Calculated properties

the gas-phase dissociative ionization e⁻ + Rh(hfac)(cod) → Rh(hfac) + cod⁺ + 2 e⁻ (cod: 1,5-cyclooctadiene, hfac: hexafluoroacetylacetonato) was studied in B2GP-PLYP-D3(BJ)//ωB97X-D3(BJ) (remark: not checked against measurements; a ground state's spin is unsure), where its thermochemical threshold energy at 0 K equals 12.74 eV.
the gas-phase ion-pair formation e⁻ + GeCl3(dmp) → GeCl3⁻ + dmp⁺ (rearranged) + e⁻ (dmp: 3-dimethylaminopropyl) was studied in r2SCAN-D4//ωB97X-D3(BJ) (remark: not checked against measurements), where its thermochemical threshold energy at 0 K equals 4.49 eV.
Within ωB97M-V//ωB97X-D3(BJ), the gas-phase dissociative electron attachment e⁻ + HNMe2 → NMe2 + H⁻ (parent molecule: dimethylamine) (remark: not checked against measurements) is found to have a thermochemical threshold energy at 0 K of 3.16 eV.
the CO⁺ + MnH(CO)2 + 2e⁻ fragmentation channel of gas-phase MnH(CO)3 under electron impact was studied in CCSD(T)//ωB97X-D3(BJ) (remark: not checked against measurements; some of this molecule's thresholds have a large triples correction; a ground state's spin is unsure; spin-contaminated), where its thermochemical threshold energy at 0 K equals 15.05 eV.
dissociative electron attachment to gas-phase MoOBr3 yielding Br⁻ and MoOBr2 was studied in PBE0-D3(BJ)//ωB97X-D3(BJ) (remark: not checked against measurements), where its thermochemical threshold energy at 0 K equals -0.48 eV.
the gas-phase dissociative ionization e⁻ + ZrEt4 → ZrEt3 + C2H5⁺ + 2 e⁻ was studied in B2GP-PLYP-D3(BJ)//ωB97X-D3(BJ) (remark: not checked against measurements), where its thermochemical threshold energy at 0 K equals 11.07 eV.
Within B2GP-PLYP-D3(BJ)//ωB97X-D3(BJ), the gas-phase dissociative ionization e⁻ + BMe2(OSiMe3) → BMe(OSiMe3) + CH3⁺ + 2 e⁻ (remark: not checked against measurements) is found to have a thermochemical threshold energy at 0 K of 14.00 eV.
the gas-phase dissociative electron attachment e⁻ + InMe(OEt) → In(OEt) + CH3⁻ was studied in r2SCAN-D4//ωB97X-D3(BJ) (remark: not checked against measurements), where its thermochemical threshold energy at 0 K equals 0.77 eV.
the gas-phase ion-pair formation e⁻ + SnMeF → SnF⁺ + CH3⁻ + e⁻ was studied in CCSD(T)//ωB97X-D3(BJ) (remark: not checked against measurements), where its thermochemical threshold energy at 0 K equals 9.61 eV.
the NH2⁺ + SnCl3 + 2e⁻ fragmentation channel of gas-phase SnCl3(NH2) under electron impact was studied in ωB97M-V//ωB97X-D3(BJ) (remark: not checked against measurements), where its thermochemical threshold energy at 0 K equals 14.13 eV.
the gas-phase dissociative ionization e⁻ + SbH2(OMe) → SbH2 + OCH3⁺ (rearranged) + 2 e⁻ was studied in CCSD(T)//ωB97X-D3(BJ) (remark: not checked against measurements), where its thermochemical threshold energy at 0 K equals 9.93 eV.
the gas-phase ion-pair formation e⁻ + SiMe2I2 → SiMe2I⁺ + I⁻ + e⁻ was studied in PBE0-D3(BJ)//ωB97X-D3(BJ) (remark: not checked against measurements), where its thermochemical threshold energy at 0 K equals 6.96 eV.